Relaxed structures from a DFT study of SiH3 adsorbed on Ni-terminated δ-Ni2Si(100) (axes b < a < c) precovered with 5.7 Cl per nm²

They can include metastable forms and reference structures, such as a clean host or a free molecule. Learned potentials proposed many of the starting structures, and made any amorphous part.

A slab (Cl6H3Ni48Si25), relaxed in rev-vdW-DF2 with the first 32 atoms held:
82
Lattice="10.2355 0 0 -0.551 10.2207 0 0 0 22.5" pbc="T T F"
Ni 0.311 1.679 6
Ni 7.85 4.234 6
Ni 5.154 6.789 6
Ni 2.457 9.344 6
Ni 4.737 0.949 6.646
Ni 2.041 3.504 6.646
Ni 9.58 6.059 6.646
Ni 6.883 8.614 6.646
Si 9.008 0.055 6.872
Si 6.311 2.61 6.872
Si 3.615 5.165 6.872
Si 0.918 7.72 6.872
Si 2.542 1.332 7.232
Si -0.155 3.887 7.232
Si 7.384 6.443 7.232
Si 4.687 8.998 7.232
Ni 8.507 2.226 7.459
Ni 5.81 4.782 7.459
Ni 3.114 7.337 7.459
Ni 0.417 9.892 7.459
Ni 6.777 0.401 8.104
Ni 4.081 2.956 8.104
Ni 1.384 5.511 8.104
Ni 8.923 8.067 8.104
Ni 0.762 2.154 8.508
Ni 8.3 4.709 8.508
Ni 5.604 7.264 8.508
Ni 2.907 9.819 8.508
Ni 9.268 0.329 9.154
Ni 6.571 2.884 9.154
Ni 3.874 5.439 9.154
Ni 1.178 7.994 9.154
Si 4.986 1.219 9.298
Si 7.14 8.873 9.335
Si 2.285 3.773 9.378
Si 9.839 6.327 9.449
Si 8.749 2.485 9.764
Si 6.033 5.042 9.775
Si 3.353 7.575 9.778
Si 0.655 10.138 9.767
Ni 2.787 1.587 9.925
Ni 4.936 9.257 9.891
Ni 0.076 4.152 9.998
Ni 7.631 6.7 9.963
Ni 7.213 0.85 10.579
Ni 4.479 3.436 10.576
Ni 1.853 5.918 10.573
Ni 9.347 8.511 10.603
Ni 0.38 1.728 10.979
Ni 7.874 4.295 10.967
Ni 5.237 6.886 10.994
Ni 2.53 9.404 10.989
Ni 4.738 0.91 11.536
Ni 6.845 8.658 11.607
Ni 2.038 3.427 11.663
Ni 9.425 6.017 11.809
Si 9 0.064 11.928
Si 6.294 2.601 11.897
Si 0.899 7.663 11.874
Ni 8.489 2.219 12.229
Si 3.529 5.038 12.2
Ni 3.099 7.272 12.244
Si 2.564 1.312 12.3
Ni 5.75 4.768 12.253
Si 7.282 6.513 12.348
Si 4.663 9.006 12.256
Ni 0.4 9.836 12.251
Si -0.091 3.851 12.374
Ni 4.175 2.848 12.992
Ni 1.374 5.527 12.955
Ni 6.699 0.462 13.056
Ni 8.819 8.181 13.118
Si 9.849 6.307 14.11
Cl 1.783 0.47 14.219
Cl 9.271 2.897 14.248
Cl 3.912 8.228 14.194
Cl 6.418 5.656 14.255
H -0.413 7.866 14.446
Cl 5.339 1.711 14.548
H 1.202 6.026 14.485
Cl 7.419 9.422 14.522
H 9.147 5.626 15.222

A slab (Cl6H3Ni48Si25), relaxed in rev-vdW-DF2 with the first 32 atoms held:
82
Lattice="10.2355 0 0 -0.551 10.2207 0 0 0 22.5" pbc="T T F"
Ni 0.311 1.679 6
Ni 7.85 4.234 6
Ni 5.154 6.789 6
Ni 2.457 9.344 6
Ni 4.737 0.949 6.646
Ni 2.041 3.504 6.646
Ni 9.58 6.059 6.646
Ni 6.883 8.614 6.646
Si 9.008 0.055 6.872
Si 6.311 2.61 6.872
Si 3.615 5.165 6.872
Si 0.918 7.72 6.872
Si 2.542 1.332 7.232
Si -0.155 3.887 7.232
Si 7.384 6.443 7.232
Si 4.687 8.998 7.232
Ni 8.507 2.226 7.459
Ni 5.81 4.782 7.459
Ni 3.114 7.337 7.459
Ni 0.417 9.892 7.459
Ni 6.777 0.401 8.104
Ni 4.081 2.956 8.104
Ni 1.384 5.511 8.104
Ni 8.923 8.067 8.104
Ni 0.762 2.154 8.508
Ni 8.3 4.709 8.508
Ni 5.604 7.264 8.508
Ni 2.907 9.819 8.508
Ni 9.268 0.329 9.154
Ni 6.571 2.884 9.154
Ni 3.874 5.439 9.154
Ni 1.178 7.994 9.154
Si 4.985 1.209 9.289
Si 2.293 3.765 9.295
Si 9.827 6.325 9.295
Si 7.129 8.876 9.289
Si 3.364 7.601 9.749
Si 8.757 2.49 9.765
Si 6.051 5.044 9.777
Si 0.667 10.146 9.777
Ni 2.79 1.587 9.909
Ni 0.09 4.145 9.902
Ni 7.625 6.704 9.909
Ni 4.932 9.256 9.925
Ni 1.795 5.945 10.518
Ni 7.214 0.862 10.56
Ni 4.507 3.416 10.559
Ni 9.358 8.517 10.559
Ni 0.326 1.698 11.051
Ni 7.869 4.25 11.051
Ni 5.195 6.817 11.084
Ni 2.483 9.387 11.084
Ni 4.74 0.928 11.536
Ni 2.042 3.449 11.536
Ni 9.525 6.057 11.536
Ni 6.862 8.616 11.536
Si 8.975 0.038 11.897
Si 6.297 2.576 11.897
Si 3.552 5.117 11.977
Si 0.873 7.655 11.977
Si -0.147 3.895 12.223
Si 2.52 1.284 12.263
Si 7.337 6.418 12.263
Ni 3.078 7.299 12.269
Si 4.654 8.962 12.298
Ni 8.516 2.236 12.444
Ni 5.773 4.744 12.371
Ni 0.381 9.852 12.371
Ni 1.379 5.506 12.912
Ni 6.829 0.455 13.017
Ni 4.115 2.964 13.012
Ni 8.928 8.102 13.012
Cl 2.897 1.669 14.432
Si 2.558 6.751 14.446
Cl 7.701 6.816 14.432
Cl 8.024 1.717 14.542
Cl 5.412 4.123 14.51
H 1.413 5.542 14.527
Cl 5.07 9.402 14.463
Cl -0.219 9.458 14.509
H 3.694 6.174 15.218
H 1.922 7.854 15.219

A slab (Cl6H3Ni48Si25), relaxed in rev-vdW-DF2 with the first 32 atoms held:
82
Lattice="10.2355 0 0 -0.551 10.2207 0 0 0 22.5" pbc="T T F"
Ni 0.311 1.679 6
Ni 7.85 4.234 6
Ni 5.154 6.789 6
Ni 2.457 9.344 6
Ni 4.737 0.949 6.646
Ni 2.041 3.504 6.646
Ni 9.58 6.059 6.646
Ni 6.883 8.614 6.646
Si 9.008 0.055 6.872
Si 6.311 2.61 6.872
Si 3.615 5.165 6.872
Si 0.918 7.72 6.872
Si 2.542 1.332 7.232
Si -0.155 3.887 7.232
Si 7.384 6.443 7.232
Si 4.687 8.998 7.232
Ni 8.507 2.226 7.459
Ni 5.81 4.782 7.459
Ni 3.114 7.337 7.459
Ni 0.417 9.892 7.459
Ni 6.777 0.401 8.104
Ni 4.081 2.956 8.104
Ni 1.384 5.511 8.104
Ni 8.923 8.067 8.104
Ni 0.762 2.154 8.508
Ni 8.3 4.709 8.508
Ni 5.604 7.264 8.508
Ni 2.907 9.819 8.508
Ni 9.268 0.329 9.154
Ni 6.571 2.884 9.154
Ni 3.874 5.439 9.154
Ni 1.178 7.994 9.154
Si 4.984 1.214 9.303
Si 2.292 3.764 9.303
Si 9.825 6.323 9.312
Si 7.133 8.873 9.312
Si 0.67 10.159 9.749
Si 8.748 2.476 9.778
Si 6.054 5.039 9.772
Si 3.35 7.591 9.778
Ni 2.786 1.591 9.935
Ni 0.088 4.145 9.905
Ni 4.931 9.254 9.905
Ni 7.62 6.691 9.952
Ni 4.509 3.408 10.546
Ni 9.341 8.508 10.519
Ni 7.201 0.857 10.566
Ni 1.816 5.959 10.566
Ni 7.913 4.265 11.021
Ni 5.18 6.854 11.021
Ni 0.32 1.722 11.076
Ni 2.5 9.355 11.076
Ni 4.726 0.9 11.542
Ni 1.992 3.489 11.542
Ni 9.579 6.021 11.566
Ni 6.845 8.611 11.565
Si 8.974 0.009 11.974
Si 6.251 2.567 11.951
Si 3.575 5.102 11.951
Si 0.874 7.683 11.975
Ni 5.789 4.759 12.242
Si 2.503 1.291 12.296
Si -0.201 3.859 12.274
Si 7.434 6.495 12.35
Si 4.662 8.95 12.274
Ni 0.4 9.873 12.273
Ni 8.462 2.197 12.37
Ni 3.086 7.29 12.371
Ni 4.071 2.946 12.892
Ni 8.968 8.115 12.914
Ni 6.802 0.425 13.031
Ni 1.407 5.536 13.031
Cl 6.601 5.616 14.219
Cl 0.184 4.24 14.445
Cl 5.024 9.354 14.445
Cl 3.03 1.848 14.499
Cl 7.799 1.879 14.513
Cl 2.804 6.611 14.514
H 8.982 8.133 14.53
Si -0.102 9.344 14.453
H 10.046 0.224 15.23
H 1.03 8.762 15.23

A slab (Cl6H3Ni48Si25), relaxed in rev-vdW-DF2 with the first 32 atoms held:
82
Lattice="10.2355 0 0 -0.551 10.2207 0 0 0 22.5" pbc="T T F"
Ni 0.311 1.679 6
Ni 7.85 4.234 6
Ni 5.154 6.789 6
Ni 2.457 9.344 6
Ni 4.737 0.949 6.646
Ni 2.041 3.504 6.646
Ni 9.58 6.059 6.646
Ni 6.883 8.614 6.646
Si 9.008 0.055 6.872
Si 6.311 2.61 6.872
Si 3.615 5.165 6.872
Si 0.918 7.72 6.872
Si 2.542 1.332 7.232
Si -0.155 3.887 7.232
Si 7.384 6.443 7.232
Si 4.687 8.998 7.232
Ni 8.507 2.226 7.459
Ni 5.81 4.782 7.459
Ni 3.114 7.337 7.459
Ni 0.417 9.892 7.459
Ni 6.777 0.401 8.104
Ni 4.081 2.956 8.104
Ni 1.384 5.511 8.104
Ni 8.923 8.067 8.104
Ni 0.762 2.154 8.508
Ni 8.3 4.709 8.508
Ni 5.604 7.264 8.508
Ni 2.907 9.819 8.508
Ni 9.268 0.329 9.154
Ni 6.571 2.884 9.154
Ni 3.874 5.439 9.154
Ni 1.178 7.994 9.154
Si 2.289 3.767 9.311
Si 7.132 8.876 9.311
Si 4.99 1.216 9.368
Si 9.832 6.326 9.434
Si 8.731 2.484 9.78
Si 6.055 5.02 9.78
Si 3.356 7.587 9.764
Si 0.654 10.148 9.764
Ni 2.784 1.592 9.929
Ni 0.083 4.153 9.944
Ni 7.636 6.694 9.945
Ni 4.934 9.253 9.929
Ni 7.157 0.894 10.579
Ni 4.553 3.363 10.579
Ni 1.796 5.962 10.595
Ni 9.351 8.502 10.594
Ni 0.361 1.749 10.991
Ni 7.937 4.326 10.98
Ni 5.221 6.843 10.991
Ni 2.525 9.416 10.98
Ni 2.005 3.479 11.549
Ni 6.86 8.577 11.55
Ni 4.705 0.915 11.656
Si 0.922 7.724 11.836
Si 8.983 0.066 11.862
Si 3.627 5.141 11.863
Ni 9.547 6.025 11.854
Si 6.2 2.493 12.227
Ni 3.085 7.3 12.248
Ni 0.382 9.862 12.247
Si 2.562 1.326 12.303
Ni 8.441 2.221 12.25
Si -0.134 3.851 12.323
Ni 5.808 4.715 12.25
Si 7.346 6.462 12.324
Si 4.68 9.018 12.304
Ni 6.849 0.315 12.982
Ni 3.99 3.023 12.982
Ni 1.527 5.383 13.11
Ni 8.789 8.202 13.108
Si 9.88 6.376 14.111
Cl 1.749 0.486 14.216
Cl 9.352 2.906 14.235
Cl 6.441 5.663 14.236
Cl 3.884 8.162 14.216
H 1.217 6.383 14.415
H 9.802 7.947 14.413
Cl 2.781 4.012 14.575
Cl 7.351 9.38 14.573
H 9.233 5.696 15.259
